Computed values

the wet-etch step in which aqueous NH2O⁻ breaks the Si-O bond of the SiO2 cluster model SiF3-OSi(OH)3 (3 further explicit waters, etchant at 1 mol/L, associative path) was studied in B3LYP-D4/C-PCM (remark: this method missed its lab check), where its free-energy increase ΔG at 25 °C between the two states identified by ωB97M-V as setting the barrier equals 63.8 kJ mol⁻¹.
Within r2SCAN with HSE06 band edges, Ir on Ta's site in B-Ta2O5 (space group C2/c) (remark: the carriers may be the host's own; a charge may not be stable) is found to have a highest stable charge state of 4 e.
Within LDA, anatase TiO2 with 2 Dy for Ti and 1 O vacancy in 8 formula units (lowest arrangement found, stress-free, space group P1, the ideal anatase cell's axes a ≤ b, single domain at 0 K and fixed strain) (remark: the same calculation in r2SCAN+rVV10 missed its lab check; the anatase cell is probably only metastable; the anatase cell is partly reconstructed) is found to have a b-axis large-signal dielectric constant κ for a ±1 MV/cm field swing of 23.4, a b-axis induced polarization at E = 1 MV/cm (stiffer bias polarity) of 1.93 μC/cm2, an energy storage density at 1 MV/cm along b, in the stiffer direction of 0.95 J/cm³, a b-axis polarization induced by a 1 MV/cm field of the softer polarity of 2.03 μC/cm2 and an energy storage density at 1 MV/cm along b, in the softer direction of 1.02 J/cm³.
the F-loss channel forming WH2F3⁻ in DEA to gaseous WH2F4 was studied in PBE0-D3(BJ)//ωB97X-D3(BJ) (remark: not checked against measurements; a ground state's spin is unsure), where its E_th (thermochemical, 0 K) equals 2.73 eV.
Within binary-encounter-Bethe (BEB) theory on Hartree-Fock orbitals with an ωB97M-V threshold, gaseous PtF2 (name: platinum difluoride) (remark: not checked against measurements; Hartree-Fock's electronic state may differ from DFT's) is found to have a Maxwellian-averaged ionization rate coefficient at an electron temperature of 2 eV of 3.6e-17 m³/s, a Maxwellian-averaged ionization rate coefficient at an electron temperature of 3 eV of 4.5e-16 m³/s, a Maxwellian-averaged ionization rate coefficient at an electron temperature of 5 eV of 4.3e-15 m³/s and a Maxwellian-averaged ionization rate coefficient at an electron temperature of 10 eV of 3e-14 m³/s.
The hafnium vacancy in ferroelectric orthorhombic HfO2 (net spin 1 μB at charge -1 and 0 μB at charge -2) was studied in DD-r2SCAN, where its mass-weighted displacement ΔQ between charge states -1 and -2 equals 3.00 amu^½ Å and its maximum atomic displacement between charge states -1 and -2 equals 0.24 angstrom.
Within rev-vdW-DF2 with spin-orbit coupling, monolayer GaS on a polar monolayer of α-In2Se3-type Ga2S3 (1×1 on 1×1 cells, the polar layer strained to fit, as the polar layer's dipole switches from away from GaS to toward it) (remark: not checked against measurements) is found to have a change in the atom-averaged electrostatic potential difference V(GaS) − V(polar layer) of 1.367 V.
An In atom (neighbours O at 2.10, 2.12, 2.13 and 2.23 Å; H at 1.79 Å; nearest metal In at 3.27 Å; 1.79 Å from the defect) at an O vacancy holding one H (charge -1; as H on metal; the missing O was bonded to 2 In and 1 Ga; nearest metals In at 1.8 Å, In at 2.2 Å, Ga at 2.9 Å, Ga at 3.2 Å and Ga at 3.2 Å) in amorphous In-Ga-O with In:Ga = 2:1 was studied in HSE06 ΔSCF on r2SCAN geometries (remark: not checked against measurements; a learned potential made the glass; it may ionize in a larger cell; metals trap two of the electrons, and in HSE06 such forms are almost never as stable as charge +1; without the cell's charged background, about 0.2 eV higher per unit of positive charge), where its In 3d core-level binding energy shift relative to the In average in the defect-free film equals 0.19 eV.
Within LAK on r2SCAN geometries, an O atom (neighbours Ga at 1.86 Å (which has 4 O), Ga at 1.95 Å (5 O), Ga at 2.15 Å (5 O); 2.62 Å from the defect) at an O vacancy holding one H (charge 0; as H on metal; the missing O was bonded to 3 Ga; nearest metals Ga at 1.2 Å, Ga at 1.8 Å, Ga at 2.5 Å, Ga at 3.1 Å and Ga at 3.2 Å) in amorphous Ga2O3 (remark: a learned potential made the glass; this form is never the stable one in HSE06) is found to have a s-orbital spin population in the atom's PAW sphere of 0.006 electrons and a p-orbital spin population in the atom's PAW sphere of 0.073 electrons.
Within B3LYP-D4/C-PCM, the first transition state in the aqueous cleavage of the Si-O bond of Si(OH)3-OSi(OH)3 (a cluster model of SiO2) by acid hydrolysis with H3O⁺ (no further explicit waters, etchant at 1 mol/L, associative path; at this point: Si-O forms) is found to have a length of the Si–O bond to the leaving group of 1.753 angstrom, an unsigned wavenumber of the imaginary mode of 74 cm⁻¹, a length of the partially formed Si-O bond of 2.911 angstrom and an angle between the forming bond and the leaving-group bond of 160 °.
Within scalar-relativistic r2SCAN, the isolated neutral Rb–Hf diatomic system (lowest electronic state found, spin-unrestricted) is found to have a number of unpaired electrons (n_α − n_β) at r = 2.4 Å of 3, a number of unpaired electrons (n_α − n_β) at r = 2.6 Å of 3, a number of unpaired electrons (n_α − n_β) at r = 2.8 Å of 3 and a number of unpaired electrons (n_α − n_β) at r = 3 Å of 3.
The reaction Al* + 3 F* + 2 Sn(acac)2(g) → Al vacancy + AlF(acac)2(g) + 2 SnF(acac)(g) at a top Al atom (originally bonded to 3 O and 3 F) on α-Al2O3(0001) slab with a fluorinated surface holding 15.3 F per nm² (1.37 nm² cell) was studied in HSE06-D3(BJ)//r2SCAN+rVV10 (remark: r2SCAN+rVV10 missed its lab check on which materials etch), where its energy of the overall reaction per atom removed equals 3.05 eV.
Within r2SCAN+rVV10, a surface O atom (bonded to Si, and to Hf of the adsorbate; 0.7 Å below the adsorbate-free surface's top heavy atom) beside reacted HfI4 (split into HfI3 (on O) and I (on Si)) on CH3-terminated amorphous SiO2 (4.1 Si-CH3 nm⁻²) (coverage 0.69 per nm²) (remark: one small patch, and a learned potential made the glass; other products may be lower) is found to have an internuclear distance of the oxygen-silicon bond of 1.64 angstrom and an oxygen–hafnium bond distance to the adsorbate of 1.90 angstrom.
A surface Al atom (bonded to 6 Ru and 3 Al, and to 2 O and Ru of the adsorbate; 0.1 Å below the adsorbate-free surface's top heavy atom; one of 2 alike) beside intact adsorbed RuO4 on bare RuAl(110) (coverage 1.00 per nm²) was studied in r2SCAN ΔSCF on r2SCAN+rVV10 geometries (remark: its lab check passed, but had no case like this; partly dissociated, with a bond stretched by over 18%; at best metastable, as a reacted form is lower), where its ΔBE(Al 2p3/2) vs. the substrate peak equals 1.04 eV, its initial-state Al 2p3/2 chemical shift referenced to the substrate signal equals 0.95 eV and its Al 2p3/2 final-state shift vs. the substrate line equals 0.09 eV.
Within ωB97M-V/SMD//B3LYP-D4, the third transition state in the aqueous cleavage of the Ge-Ge bond of GeH(GeH3)F-GeH3 (a cluster model of germanium) by HF2⁻ (3 further explicit waters, etchant at 1 mol/L, associative path; at this point: 2 H transfers) is found to have a q_IAO(central Ge) of 1.13 e and a leaving-germanium IAO charge of -0.19 e.
ZrP2 (space group Pnma, #62) was studied in r2SCAN+rVV10//rev-vdW-DF2 (remark: not checked against measurements), where its formation energy from the elements (from solid Zr and black phosphorus) equals -1.12 eV/atom.
Within r2SCAN+rVV10//rev-vdW-DF2, CH2CNH on Ni-terminated δ-Ni2Si(100), indexed with b < a < c (remark: the same calculation in rev-vdW-DF2 missed its lab check on binding energies) is found to have an adsorption Gibbs free energy ΔG_ads(T, p) at T = 200 °C and p = 10 Pa, harmonic approximation of -0.91 eV, an adsorption Gibbs free energy ΔG_ads(T, p) at T = 300 °C and p = 10 Pa, harmonic approximation of -0.64 eV and an adsorption Gibbs free energy ΔG_ads(T, p) at T = 400 °C and p = 10 Pa, harmonic approximation of -0.37 eV.
wurtzite-type AlN with boron on 25% of the cation sites, segregated to every second (0001) plane (stress-free, Al36B12N48 cell) was studied in GGA-PBEsol, where its v_L along c at constant D equals 11.49 km/s.
gaseous RhOI (name: iodooxorhodium) was studied in B2GP-PLYP-D3(BJ)//ωB97X-D3(BJ) (remark: not checked against measurements; spin-contaminated; probably a little low, as the bonds to iodine come out too short), where its VEA equals 2.25 eV.
The reaction CH3* + H* → CH4(g) (recombinative desorption) at two neighbouring atoms of a step's edge (Si-CH3 and Ge-H) on stepped Si(001)-(2×1) with nonrebonded SB steps, H-terminated except at the reaction site (4.73 nm² cell) was studied in rev-vdW-DF2//r2SCAN+rVV10 (remark: r2SCAN+rVV10 missed its lab check on barriers; a spin crossing wasn't calculated; a state with two lone dangling bonds may have a lower, spin-polarized form), where its activation energy equals 2.49 eV.
hydrolytic Si–N scission by liquid H2O in a Si(NH2)3-NHSiF3 cluster representing silicon nitride (3 further explicit waters, in pure water, associative path) was studied in ωB97M-V/C-PCM//B3LYP-D4 (remark: this method missed its lab check; in ωB97M-V/SMD it lies below a neighboring minimum, so is no barrier from that side), where its ΔG(separated reactants → TS2) at 25 °C with 2 H transfers in TS2 equals 72.3 kJ mol⁻¹.
wurtzite AlN with 8.33% Zn and 8.33% Hf on the cation sublattice ((0001) film at +3% biaxial strain, one quasi-random Al40Zn4Hf4N48 cell) was studied in r2SCAN+rVV10, where its mean atomic charge of Al from Bader analysis equals 2.49 e, its mean atomic charge of Zn from Bader analysis equals 1.09 e, its mean atomic charge of Hf from Bader analysis equals 2.35 e and its mean atomic charge of N from Bader analysis equals -2.37 e.
The reaction Al-N + NH3 → Al-NH2 + H-N of one molecule with one Al-N bond in AlN in non-crystalline form (at one 1.84 Å bond picked as typical, with the attacked Al bonded to 4 N, and the leaving N to 4 Al at angles of 85°, 126° and 129° to the bond) was studied in PBE0-D3(BJ) on r2SCAN+rVV10 geometries (remark: barely checked against measurements; a learned potential made the glass; other bonds change too; probably about 0.2 eV too low, to judge by coupled cluster on molecules; the search is unsure in glasses with a metal; the attacked bond doesn't fully break), where its E_act with respect to the molecule's most favorable state next to the bond equals 0.79 eV.
Within B2GP-PLYP-D3(BJ)//ωB97X-D3(BJ), the gas-phase dissociative ionization e⁻ + MoCl4 → MoCl3 + Cl⁺ + 2 e⁻ (remark: not checked against measurements) is found to have an E_th (thermochemical, 0 K) of 16.37 eV.
Within ωB97M-V//ωB97X-D3(BJ), the gas-phase dissociative electron attachment e⁻ + SiMe3(OtBu) → SiMe3 + OtBu⁻ (remark: not checked against measurements) is found to have an E_th (thermochemical, 0 K) of 3.35 eV.
the reaction HCOOH* → CHOH* + O* on Ru(0001) precovered with 1.3 (EtCp) per nm² (1.59 nm² cell) was studied in harmonic transition-state theory on RPBE//rev-vdW-DF2 (remark: any barrier to entering the layer is left out), where its log₁₀ of the reaction probability per gas-surface collision at 300 °C, without blocking by the layer equals -12.5.
the vapor-phase ligand metathesis of MoOCl3 with SiH2I2 giving MoOCl2I and SiH2ClI was studied in ωB97X-D3(BJ), where its Δ‡S at 298 K and 1 bar (doublet PES, referenced to separated reactants) equals -200.5 J/(mol K) and its ZPE contribution to ΔH‡ relative to the separated reactants on the doublet surface equals 4.7 kJ mol⁻¹.
Within HSE06 ΔSCF on r2SCAN+rVV10 geometries, a Si atom (bonded to 3 H and N, and to O of the surface) of intact adsorbed SiH3(NiPr2) on bare MgO(100) (coverage 0.71 per nm²) (remark: its lab check passed, but had no case like this) is found to have a Si 2p3/2 binding energy (referenced to the vacuum level of the adsorbate-free surface, calibrated to one measured line) of 105.13 eV.
A Ga atom (bonded to 5 O and 1 H; to 6 O without the defect; 1.98 Å from the defect) at an O vacancy holding one H (charge -1; as H on metal; the missing O was bonded to 3 Ga; nearest metals Ga at 1.9 Å, Ga at 2.0 Å, Ga at 2.6 Å, Ga at 3.2 Å and Ga at 3.4 Å) in amorphous In-Ga-O with In:Ga = 1:5 was studied in r²SCAN (remark: such values missed their lab check; a learned potential made the glass; metals trap two of the electrons, and in HSE06 such forms are almost never as stable as charge +1), where its C_Q(⁷¹Ga) equals 26.5 MHz and its quadrupole asymmetry parameter η equals 0.27.
the reaction TiCpCl2* + AlH(CH3)2Cl* → TiHCpCl2* + Al(CH3)2Cl* on Al-terminated γ-TiAl(110) was studied in RPBE//rev-vdW-DF2 (remark: this method puts whole depositions too far uphill; may include the slab's own magnetism; a bond is so stretched that an adsorbate may be little more than its pieces), where its ΔE_rxn (species adsorbed separately) equals -0.29 eV.
Within PBE0-D3(BJ)/SMD//B3LYP-D4, Zn-O bond cleavage in Zn(OH)(H2O)2-OIn(OH)2(H2O) (a cluster model for In, Ga, Zn or Sn oxides such as IGZO or ITO) by aqueous H3PO4 (3 further explicit waters, etchant at 1 mol/L, a path on which the metal first binds the new group) (remark: this method missed its lab check; includes the metal's uptake of water; the metal may hold too few waters; forms with a further bridge, which can be much lower, were left out) is found to have a reactant-complex free energy at 25 °C, referenced to the free reactants of -54.7 kJ mol⁻¹, a ΔG‡(TS1) vs. separated reactants (Zn–O formation, 25 °C) of -40.3 kJ mol⁻¹, a ΔG of the intermediate vs. separated reactants (bond intact, new ligand other than H2O on the metal, 25 °C) of -77.2 kJ mol⁻¹, a G(TS2) − G(separated reactants) for the Zn–O bond-breaking step at 25 °C of -53.4 kJ mol⁻¹ and a product-complex free energy at 25 °C, referenced to the free reactants of -62.0 kJ mol⁻¹.
Within ωB97X-D3(BJ), gaseous CF3CF=CH2 (name: 2,3,3,3-tetrafluoropropene) is found to have a d(C-H) of 1.082 angstrom, a r_min(C–C bond) of 1.316 angstrom, a largest bonded C–C distance of 1.511 angstrom and a d(C-F) of 1.339 angstrom.